First-principles data

[GGA-PBE] PtAuSi2 (P21/m): average Au-site bond length (10 nearest neighbors) = 2.923 Å